[r2SCAN + SOC] NaLuPd₆O₈ [Pm-3], r2SCAN structure (remark: it has a gap, or nearly one, in some functional, so may be no metal): mean Fermi velocity = 1.83 ×10⁵ m/s
[r²SCAN] trimolybdenum silicide [Pm-3n], interstitial F atom, another low site, F next to 1 Si and 3 Mo, 1.35 Å from the nearest ideal Si site (remark: not checked against measurements): relative energy (above r2SCAN's most stable site, which has F next to 1 Si and 3 Mo; without zero-point energy) = 0.04 eV
[r²SCAN] amorphous 1:1:4 indium-gallium-zinc oxide, O atom (bonded to 2 In and 1 Ga; 3.30 Å from the defect) at an O vacancy (charge 0; the missing O was bonded to 1 In, 1 Ga and 1 Zn; nearest metals In at 1.9 Å, Zn at 2.0 Å, Ga at 2.0 Å, Zn at 3.2 Å and Zn at 3.3 Å) (remark: such values missed their lab check; a learned potential made the glass; it may ionize in a larger cell): quadrupole coupling C_Q of ¹⁷O = 3.94 MHz, field-gradient asymmetry η = 0.36
[RPBE] Sn_4 cluster adsorbed on Ru(0001), unreacted with the surface (remark: the same calculation in r2SCAN+rVV10 missed its lab check): energy of the heaped or upright form less the flat-lying form = 1.19 eV
[HSE06 ΔSCF on r2SCAN+rVV10 geometries] clean MgO(100) slab, Si atom (bonded to 3 H and N, and to O of the surface) of intact adsorbed SiH3(NiPr2), coverage 0.71 per nm² (remark: not checked against measurements): core-level Si 2p3/2 binding-energy shift (relative to Si bonded to 3 H and N in gaseous SiH3(NiPr2)) = -1.31 eV
[rev-vdW-DF2] 0°-aligned PtS₂-on-HfS₂ heterobilayer with AbC-BcA stacking order, sites lettered from the bottom, anions in capitals, strained to a common lattice (remark: not checked against measurements): calculated band gap = 1.0 eV
[PBEsol] wz-AlN with a cation-site La concentration of 8.33%, (0001) film at -1% biaxial strain, one quasi-random Al44La4N48 cell, single domain (remark: not checked against measurements): elastic constant C11 = 326 GPa, elastic constant C12 = 145 GPa, elastic constant C13 = 111 GPa, elastic constant C33 = 331 GPa, elastic constant C44 = 85 GPa
[HSE06 on r2SCAN+rVV10 geometries] 2H-MoTe₂ (space group P63/mmc) doped with 1.6×10²¹ cm⁻³ niobium occupying 12.5% of the molybdenum sites, bulk layered crystal, periodic array of neutral dopants, at the undoped r2SCAN+rVV10 lattice, no spin-orbit coupling (remark: this method missed its lab check): calculated change in the band gap on doping (between the host-like band edges) = -0.091 eV
[HSE06 (relaxed in HSE06)] interstitial O₂ in amorphous InGaZnO_x (In:Ga:Zn = 4:1:1), at a site beside a void where it rests at charge 0 as a triplet O2 molecule, with O bonded to no metal, and O bonded to no metal (remark: a learned potential made the glass; not checked against measurements, and a related check on crystals missed; one site in one model): effective correlation energy U = -0.25 eV
[transition-state theory on r2SCAN+rVV10] amorphous Al₂O₃ with 7.2 OH/nm², reaction O-H* + WF6 → O-WF5* + HF at a full inhibitor layer of bis(dimethylamino)dimethylsilane (bound by SiMe2(NMe2)2 + H* → SiC4H12N* + C2H7N; 1.8 per nm²), less one molecule per cell,, 1.11 nm² cell, gas at 10 Pa (remark: not checked against measurements; one patch of a glass that a learned potential made; other bonds change too; the slab has a lower form; with estimated vibrations): log10 of the reverse rate constant in s⁻¹ (400 °C) = 1.2, Arrhenius activation energy of desorption of the gaseous product (400 °C) = 0.72 eV, log10 of the prefactor of desorption of the gaseous product in s⁻¹ (400 °C) = 15.7, log10 of the rate constant of desorption of the gaseous product in s⁻¹ (400 °C) = 10.4
[HSE06 on r2SCAN geometries] 4H-SiC (P63mc) with N on 2.78% of the Si sites (1.3×10²¹ cm⁻³), periodic array of neutral dopants, site beside 4 C (quasi-cubic), at the undoped r2SCAN lattice, site symmetry m, no spin-orbit coupling (remark: not checked against measurements; another form is close in energy, and other methods may prefer it; the valence band edge is ill-defined): calculated mean energy of the majority-spin N p level in the gap (above the valence band edge) = 0.97 eV, calculated bottom of the majority-spin N p level in the gap (above the valence band edge) = 0.90 eV, calculated top of the majority-spin N p level in the gap (above the valence band edge) = 1.11 eV, filling of the majority-spin N p level in the gap = 100 %, share on N of the majority-spin N p level in the gap = 34 %
[r2SCAN ΔSCF on r2SCAN+rVV10 geometries] clean CoSi₂(111) with the surface stacking sequence Si/Co/Si, S atom (bonded to 2 H, and to Co of the surface) of intact adsorbed H2S, coverage 0.91 per nm² (remark: its lab check passed, but had no case like this; at best metastable, as a reacted form is lower): core-level S 2p3/2 binding energy (from the Fermi level, calibrated to one measured line) = 163.87 eV
[r²SCAN] amorphous gallium zinc oxide with an atomic Ga:Zn ratio of 2:1, O atom (bonded to 2 Ga and 1 Zn at 1.83 to 1.98 Å) (the lower in coupling of 2 such), defect-free, quenched sample 2 (remark: such values missed their lab check; a learned potential made the glass): quadrupole coupling C_Q of ¹⁷O = 4.57 MHz, field-gradient asymmetry η = 0.27
[PBEsol] wurtzite gallium mononitride [P6₃mc], Ag replacing Ga, charge -2: distance from Ag to N (the nearest N) = 2.19 Å, stretching force constant between Ag and N (the nearest N) = 5.0 eV/Å², distance from Ag to N (the 2nd to 4th nearest N) = 2.22 Å, stretching force constant between Ag and N (the 2nd to 4th nearest N) = 4.7 eV/Å²
[PBE0-D3(BJ) on r2SCAN+rVV10 geometries] a-C:H with 36 at.% H (modeled as C₉₆H₅₄), one He atom, at one cell's bottleneck, centred 1.75 Å from the nearest atom of the undisturbed glass, closest contact He to H 1.84 Å (remark: not checked against measurements; the glass is a bond-switching model): barrier to permeation (highest point of the easiest path through the glass, relative to the free gas) = 0.21 eV, barrier to diffusion (highest point of the easiest path through the glass, relative to the lowest site) = 0.25 eV
[scalar-relativistic Hartree-Fock] isolated neutral Ge–Ta atom pair, lowest electronic state found, classical scattering by the repulsive part of the potential, by centre-of-mass energy (remark: not checked against measurements): momentum-transfer cross section (at 100 eV) = 4.64 Å², momentum-transfer cross section (at 300 eV) = 2.94 Å², momentum-transfer cross section (at 1000 eV) = 1.66 Å², momentum-transfer cross section (at 3000 eV) = 0.933 Å²
[rev-vdW-DF2] Mo on W's site beside an adatom of H in free-standing monolayer 2H-WSe2 (remark: the same atoms are lower as another defect; not checked against measurements): formation energy when neutral (from bcc Mo, H2 gas and bcc W) = 1.44 eV
[rev-vdW-DF2] dissociation of adsorbed SiH₄ into SiH₃* and H* on Si-terminated Mo₅Si₃(110) (remark: this method missed its lab check; it probably has a faster way to split; only an estimate, as no saddle converged): activation barrier from the adsorbed reactant = 0.20 eV, energy of the transition state relative to the gas-phase reactant = -0.92 eV
[r2SCAN+rVV10 on rescaled r2SCAN geometries] OsAl [Pm-3m], interstitial H atom, most stable site, H next to 2 Os and 2 Al, H taken from H2 gas (remark: not checked against measurements): solution energy (without zero-point energy) = 0.55 eV, solution energy (with zero-point energy from r2SCAN) = 0.66 eV
[HSE06 ΔSCF on r2SCAN geometries] amorphous 3:2:1 indium-gallium-zinc oxide, metal atom (of those within 4 Å) whose 1s level changes most at interstitial H (charge +1) (remark: not checked against measurements; a learned potential made the glass; without the cell's charged background, about 0.2 eV higher per unit of positive charge; some sites include a lasting rearrangement of the glass): core-level In 3d binding-energy shift (relative to its element's mean in the defect-free film, mean over 4 sites where that is In) = 0.29 eV, core-level In 3d binding-energy shift (relative to its element's mean in the defect-free film, lowest of 4 sites where that is In) = 0.03 eV, core-level In 3d binding-energy shift (relative to its element's mean in the defect-free film, highest of 4 sites where that is In) = 0.72 eV
[r²SCAN] 4H-carborundum, interstitial W atom, 4H polytype, charge +2 (remark: such values missed their lab check; the frozen core may make Si's shifts 10 to 20% too large): initial-state Si 2p binding-energy shift from the perfect crystal (one atom 2.2 Å from the defect's centre) = 1.33 eV, initial-state Si 2p binding-energy shift from the perfect crystal (mean over 2 atoms 2.3 Å from the defect's centre) = 1.45 eV, initial-state Si 2p binding-energy shift from the perfect crystal (one atom 2.5 Å from the defect's centre, the lower in value of 2 sorts there) = 0.96 eV, initial-state Si 2p binding-energy shift from the perfect crystal (one atom 2.5 Å from the defect's centre, the higher in value of 2 sorts there) = 1.05 eV, initial-state Si 2p binding-energy shift from the perfect crystal (one atom 2.7 Å from the defect's centre) = 0.91 eV, initial-state Si 2p binding-energy shift from the perfect crystal (mean over 2 atoms 3.6 Å from the defect's centre) = 0.75 eV
[PBE0-D3(BJ)//ωB97X-D3(BJ)] gas-phase dissociative ionization e⁻ + tBuNHNH2 → (CH3)3CNNH2 + H⁺ + 2 e⁻, parent molecule: tert-butylhydrazine: thermochemical threshold energy at 0 K = 16.84 eV
[ωB97M-V//ωB97X-D3(BJ)] gaseous AsH2(NH2), name: aminoarsine: N 2p share of the orbital emptied by vertical ionization = 66 %, As 4p share of the orbital emptied by vertical ionization = 18 %, H 1s share of the orbital emptied by vertical ionization = 10 %, root-mean-square radius of the orbital emptied by vertical ionization = 1.6 Å
[r2SCAN-D4//ωB97X-D3(BJ)] gas-phase ion-pair formation e⁻ + InMe2(nBu) → InMe2⁻ + nBu⁺ (rearranged) + e⁻ (remark: not checked against measurements): thermochemical threshold energy at 0 K = 8.18 eV